* bare (0001)-oriented α-Al2O3 substrate, ordered monolayer of the thiol C11H22S (R-SH → RS* + H*, R = undec-10-enyl, H* on a surface anion), 2-molecule cell, 3.41 molecules/nm²: optB88-vdW on rev-vdW-DF2 geometries (remark: this kind of calculation missed its lab check; such changes were mostly too negative) surface-dipole contribution to the work function change on coating (vacuum-level step, no band bending) 1.31 eV
* an O vacancy near the interface of amorphous Al2O3 on amorphous InGaZn4O7, 1.0 Å into the amorphous InGaZn4O7 from interface 1, total charge +2, reaction: H in the O vacancy + H on a nearby anion → the vacancy + H2: r²SCAN (remark: one path at one site in one model; only H's modes are counted; not checked against measurements) zero-point energy correction to the forward activation energy, with hydrogen -0.130 eV, zero-point energy of the transition state minus that of the reactant state, with deuterium -0.092 eV, ΔZPE‡_rev (H) 0.035 eV, ZPVE correction to the reverse reaction barrier with D 0.024 eV, ΔZPE of reaction for H -0.165 eV, ΔE_ZPE (reaction, D) -0.116 eV
* bare NiAl(110) surface, F atom (bonded to Si; one of 2 alike) of intact adsorbed SiF2, surface coverage 1.08 nm⁻²: RPBE ΔSCF on r2SCAN+rVV10 geometries (remark: its lab check passed, but had no case like this) F 1s core-electron binding energy (CEBE) from E_F on a scale anchored to one measured line 685.44 eV
* reaction Ru(cymene)(chd)* → Ru(cymene)* + chd* on Ru(0001) precovered with 0.6 cymene per nm², 1.59 nm² cell, chd: 1,3-cyclohexadiene, cymene: p-cymene: rev-vdW-DF2 (remark: DFT didn't follow the whole path; the saddle is mainly another motion than the bond's breaking) Ru-C separation at the saddle point for the dissociating bond 3.86 angstrom, imaginary frequency of the transition state (magnitude, rigid slab) 96 cm-1, transition-state net Bader charge of the adsorbate -0.35 e, ZPVE correction to the forward barrier height -0.12 eV
* aqueous cleavage of the Si-H bond of Si-H on the dimer of a nine-atom cage cut from Si(100) and capped with H (a cluster model of silicon) by HF2⁻, 3 additional explicit water molecules, 1 M etchant, direct pathway without an adduct, not the lowest path found: ωB97M-V/C-PCM//B3LYP-D4 (remark: this method missed its lab check) Δ‡G at 25 °C (greatest increase from the reactants or any preceding local minimum) 130.0 kJ/mol
* intermediate in the aqueous cleavage of the Si-O bond of Si(OSiH3)2F-OSiH3 (a cluster model of SiO2) by water (helped by HF), 3 further explicit waters, etchant at 1 mol/L, associative path; at this point: adduct: ωB97M-V/SMD//B3LYP-D4 Si-O WBO (bond to leaving group) 0.66, IAO partial charge of the central Si 1.91 e, leaving O atom charge (IAO) -1.00 e
* bare m-HfO2(-111) surface, surface Hf atom (bonded to 6 O, and to F of the adsorbate; 1.4 Å below the adsorbate-free surface's top heavy atom; one of 2 alike) beside reacted WF6 (split into F5W (on Hf and O) and F (on Hf)), surface coverage 0.76 nm⁻²: r2SCAN ΔSCF on r2SCAN+rVV10 geometries (remark: its lab check passed, but had no case like this; its calibration, in a metal, may not carry over; other products may be lower; less sure for a transition metal in a compound) E_B(Hf 4f7/2) (adsorbate-free surface E_vac = 0, calibrated to one experimental line) 21.71 eV
* excess Cu atom in non-crystalline GeSe, in charge state -1, E_F = (E_VBM + E_CBM)/2, averaged over the most favourable site per cell: r²SCAN (remark: not checked against measurements; a learned potential made the glass) formation energy with μ_Cu = E(bulk Cu) -0.02 eV, E_sol vs. isolated Cu atom -3.92 eV